Computed values

crystal & space group & system & theory & remark & result \\
\hline
BiAsS2I2 & Pmc21 & - & PET-OMat-S+D3(BJ) (machine-learned potential) & - & average volume per atom 28.5 Å³/atom \\
BaPb2Zn3O6 & C2 & - & MACE-MPA-0 (machine-learned potential) & doubtful: the cell and its end members may not have kept one structure & enthalpy of mixing ΔH$_{mix}$ from the P3121 end members BaZnO$_{2}$ and PbZnO$_{2}$ -7.628 meV/atom \\
rock-salt InP & Fm-3m & (001) surface, 13.7 Å film & PBEsol & - & nearest-neighbor distance averaged over all atoms 2.698 angstrom; film thickness t from the outermost nuclear positions 11.01 angstrom; shortest interatomic distance d$_{min}$ 2.658 angstrom \\
monoclinic HfSn$_{2}$S$_{5}$Se & Cm, No. 8 & - & PBE+D3(BJ) & - & directionally averaged hole effective mass (harmonic mean) 0.563 mₑ \\
trigonal K$_{3}$NaTeSO$_{8}$ & P3m1, No. 156 & - & PBEsol & - & average ε$_{∞}$ 2.584; long-wavelength refractive index n$_{∞}$ averaged over polarisation directions 1.607; optical birefringence (extraordinary minus ordinary) 0.013 \\
tetragonal GeSi$_{7}$ & P$\bar{4}$m2, No. 115 & P atom occupying a Si lattice site (site 4 of 4), -3% biaxial strain in the (001) plane, 1/28 doping & PBE & - & lattice parameter along the a axis 3.780 angstrom; c lattice constant 11.17 angstrom; mean dopant–neighbour distance over the 4 closest atoms 2.339 angstrom; ΔV$_{atom}$/V$_{atom}$ -0.387 % \\
rhombohedral Bi$_{2}$Te$_{2}$S & R$\bar{3}$m, No. 166 & two-dimensional structure, 2-layer-thick film & PBE+D3(BJ) & - & ionization potential (IP) 5.08 eV \\
Lu2TaNbO8 & P2 & - & MACE-MPA-0 (machine-learned potential) & - & shear modulus (VRH average) 52.48 GPa; isotropic Young's modulus in the Voigt–Reuss–Hill (VRH) scheme 137.5 GPa; maximum zone-centre vibrational frequency of the computational cell 779.2 1/cm; ν$_{H}$ 0.310; longitudinal wave speed c$_{L}$ in a polycrystal 4.818 km/s; v$_{t}$ (polycrystal) 2.527 km/s \\